We ran RPBE//rev-vdW-DF2 on the reaction 3 Mo(PF3)6(g) + 2 Si2Cl6(g) → Mo3Si(s) + 3 SiCl4(g) + 18 PF3(g) (remark: this method missed its lab check, putting depositions too far uphill) and found that its electronic reaction energy is 4.07 eV, its reaction free energy with each gas at 1 bar (200 °C) is -9.64 eV, its reaction free energy with each gas at 1 bar (300 °C) is -12.21 eV and its reaction free energy with each gas at 1 bar (400 °C) is -14.73 eV. When CH3OH adsorbed on Si-terminated tetragonal WSi2(112) is calculated with rev-vdW-DF2 (remark: this method missed its lab check on binding energies), the harmonic free energy of adsorption at 10 Pa (200 °C) is 0.48 eV, the harmonic free energy of adsorption at 10 Pa (300 °C) is 0.72 eV and the harmonic free energy of adsorption at 10 Pa (400 °C) is 0.95 eV. When Ruddlesden-Popper-type Sr2HfO4 (stress-free, space group P42/ncm, the ideal Ruddlesden-Popper cell's axes a ≤ b) is calculated with PBEsol, the lattice constant a is 4.111 Å, the lattice constant b is 4.111 Å, the lattice constant c is 12.450 Å and the volume per formula unit is 105.20 Å³. When CrF3(OH)2(H2O)²⁻ (aq) (octahedral, quartet) is calculated with ωB97M-V/SMD//B3LYP-D4 with no outer waters, the HOMO energy is -8.685 eV, the LUMO energy (may be a diffuse state) is 0.860 eV, the continuum solvation energy is -986.8 kJ/mol and the dipole moment (about the center of mass) is 9.59 D. We ran RPBE on r²SCAN geometries on Na diffusing by the vacancy mechanism in elemental tantalum (Im-3m, #229) (on Ta's site, paired with a vacancy of Ta) (remark: not checked against measurements) and found that its migration barrier (in all three dimensions) is 0.77 eV, its top of the highest hop in which the guest moves (above the lowest guest-vacancy pair) is 0.17 eV and its solute-vacancy binding energy (positive if they attract) is 0.52 eV. We ran transition-state theory on rev-vdW-DF2//r²SCAN+rVV10 on the reaction AlMe3 → C3H8Al* + H* (by C-H scission; AlMe3 = trimethylaluminium) on clean Cu(111) surface (0.88 nm² cell, gas at 10 Pa) (remark: this method missed its lab check on sticking probabilities; assumes that the H is carried off) and found that its log10 of the net rate per site in s⁻¹, ignoring competing reactions (150 °C) is -3.1, its log10 of the net rate per site in s⁻¹, ignoring competing reactions (250 °C) is -2.6, its log10 of the net rate per site in s⁻¹, ignoring competing reactions (350 °C) is -2.2 and its log10 of the net rate per site in s⁻¹, ignoring competing reactions (450 °C) is -1.9. When N on C's site next to interstitial H in C (Fd-3m) (charge 0, atom: C with 1 H at 1.04 Å and 3 C at 1.49 Å, 1.0 Å from the defect) is calculated with HSE06 ΔSCF on r²SCAN geometries (remark: such values missed their lab check; it made C-H's shift too negative), the core-level C 1s binding-energy shift (relative to the perfect crystal) is -2.35 eV. When a-SiOₓ with x = 1.5 and one extra Ca atom (Fermi level at mid-gap) is calculated with PBEsol on r²SCAN geometries (remark: not checked against measurements; the glass is a bond-switching model), the most stable charge state is 1 e. When a slab model of the antipolar orthorhombic Pbca Hf0.5Zr0.5O2 (100) surface (free-standing, 4 cation layers) (indexed on a 10.0 × 5.2 × 5.1 Å cell, Hf and Zr in alternate planes, bare) is calculated with one-shot HSE06 on r²SCAN+rVV10 orbitals and geometries (remark: not checked against measurements; the k-mesh can miss a band edge), the electron affinity (from the bulk band edge, mean of both faces) is 2.88 eV. When the Al adatom on Al-terminated L12 Al3Lu(110) (ideal cut, lowest-energy termination) is calculated with r²SCAN + transition-state theory with r²SCAN vibrations (remark: this method missed its lab check on pure metals' adatoms; this ideal face wouldn't be stable in equilibrium), the log10 of the defect's own diffusion coefficient in cm²/s at 300 °C (across [001]) is -8.9. When the etch step ClF(g) → Cl (on the site's own Si) + F (on the site's own Si), with the surface's Si-Si (the named bond) and Si-F parted (the first reaction of ClF near the Si-Si back bond of (*Si)3SiF) on Si(111) with one F on each top Si atom (1.15 nm² cell) is calculated with HSE06-D3(BJ)//r²SCAN+rVV10 with a ωB97M-V cluster correction (remark: r2SCAN+rVV10 missed its lab check on barriers; another bond may react more easily), the activation barrier (from the adsorbed state) is 0.98 eV, the transition-state energy (relative to the separated reactants) is 0.89 eV, the reverse barrier is 4.89 eV and the overall barrier (largest rise from any state to a later one) is 0.98 eV. We ran harmonic transition-state theory on optB88-vdW//rev-vdW-DF2 on CH3NC(CH3)NCH2* + O* -> CH3NC(CH3)NCH* + OH* on Ru (0001) (remark: the same calculation in rev-vdW-DF2 missed its lab check on barriers) and found that its log10 of the forward rate constant in s⁻¹ (200 °C, per site at unit coverages) is -2.4, its log10 of the forward rate constant in s⁻¹ (300 °C, per site at unit coverages) is 0.4, its log10 of the forward rate constant in s⁻¹ (400 °C, per site at unit coverages) is 2.4 and its log10 of the backward rate constant in s⁻¹ (300 °C, per site at unit coverages) is 4.9. We ran rev-vdW-DF2//r²SCAN+rVV10 on Cl2(ads) on β-Si3N4(0001), surface termination 6.0 OH/nm² + 6.0 NH/nm² (coverage 0.67 per nm², intact) (remark: not checked against measurements; the surface is metastable, as it has a lower form) and found that its adsorption energy (negative if bound) is -0.30 eV. When an adlayer of CO on Si-terminated Mo5Si3(110) (1.01 nm² cell) is calculated with rev-vdW-DF2 (remark: a forced packing, past saturation), the work function (12.9 per nm²) is 6.36 eV, the mean Bader charge per adsorbate (12.9 per nm²) is -0.52 e, the work function (14.9 per nm²) is 6.41 eV and the mean Bader charge per adsorbate (14.9 per nm²) is -0.53 e. We ran ωB97M-V//ωB97X-D3(BJ) on gaseous ZnEt2(thf) (name: diethyl(tetrahydrofuran)zinc) and found that its change in the cation's energy on relaxing from the neutral's geometry is -0.85 eV. When Li_Ni in nickel (Fm-3m, #225) is calculated with RPBE (remark: this method missed its lab check), the change in formation energy at a hydrostatic volume change of -1.5% is -1 meV, the change in formation energy at a hydrostatic volume change of +1.5% is -4 meV, the change in formation energy at -2% biaxial strain in the (111) plane is -9 meV, the change in formation energy at +2% biaxial strain in the (111) plane is -14 meV, the change in formation energy at -1% strain under uniaxial stress along [100] is -1 meV and the change in formation energy at +1% strain under uniaxial stress along [100] is -1 meV.